{"compound": "scandium monotelluride", "space_group": "P6_3/mmc", "system": "(0001) in-plane biaxial strain of +1.6%", "method": "r2SCAN+SOC", "theoretical band gap [eV]": 0.00}
{"compound": "Ag2CdSiTe4", "space_group": "I-42m", "system": "lattice fixed to that of Ag2CdGeTe4", "method": "r2SCAN+SOC", "theoretical band gap [eV]": 0.39}
{"compound": "CuC4N2H4Cl2", "space_group": "C2/m", "method": "r2SCANh", "theoretical band gap [eV]": 2.35}
{"compound": "HfTaW2Mo4", "space_group": "P4/mmm", "method": "HISS", "theoretical band gap [eV]": 0.00}